Simulation summary

reaction Ni(dmap)2(g) + 2 SiH4(g) → Ni(s) + 2 SiH3OCH(CH2N(CH3)2)(CH3)(g) + H2(g), dmap: 1-dimethylamino-2-propoxide; ωB97M(2) with measured sublimation enthalpies (remark: the same calculation in ωB97M-V missed its lab check); enthalpy of reaction at 298 K -1.39 eV
reaction W(C6H6)2(g) + 6 H2O2(g) → W(s) + C6H6(g) + 6 CO2(g) + 9 H2(g); CCSD(T) with measured sublimation enthalpies; enthalpy of reaction at 298 K -18.99 eV
reaction 1/3 Al(CH3)3(g) + CoCl2(g) → Co(s) + 1/3 AlCl3(g) + CH3Cl(g); ωB97M-V with measured sublimation enthalpies (remark: this method missed its lab check); enthalpy of reaction at 298 K -1.68 eV
the reaction Ni(EtCp)2(g) + SiCl4(g) + H2(g) → NiSi(s) + 2 cyclo[C(CHCH3)CHCHCHCH](g) + 4 HCl(g); ωB97M-V with measured sublimation enthalpies and rev-vdW-DF2's formation energy of the solid (remark: this method missed its lab check); enthalpy of reaction at 298 K 3.60 eV
reaction Ir(hfac)(CO)2(g) + CH3OH(g) + 7/2 O2(g) → Ir(s) + 3 CF2O(g) + 3 CO2(g) + 2 CO(g) + 3/2 H2(g) + H2O(g), hfac: hexafluoroacetylacetonate; ωB97M-V with measured sublimation enthalpies (remark: this method missed its lab check); enthalpy of reaction at 298 K -14.03 eV
reaction Ni(CH2CHCH2)Cp(g) + 3 SiH3N(CH3)2(g) → NiSi2(s) + CpH(g) + SiH3CH2CHCH2(g) + 3 HN(CH3)2(g) + H2(g); ωB97M(2) with measured sublimation enthalpies and rev-vdW-DF2's formation energy of the solid (remark: the same calculation in ωB97M-V missed its lab check); enthalpy of reaction at 298 K 0.20 eV
reaction Rh(Me-amd)(CO)2(g) → Rh(s) + CH3NC(CH3)NCH2(g) + 2 CO(g) + 1/2 H2(g), Me-amd: N,N'-dimethylacetamidinate; ωB97M(2) with measured sublimation enthalpies (remark: the same calculation in ωB97M-V missed its lab check); enthalpy of reaction at 298 K 1.81 eV
reaction Pt(CH3)2(CO)2(g) + 7/2 O2(g) → Pt(s) + 2 CO2(g) + 2 CO(g) + 3 H2O(g); ωB97M-V with measured sublimation enthalpies (remark: this method missed its lab check); enthalpy of reaction at 298 K -15.54 eV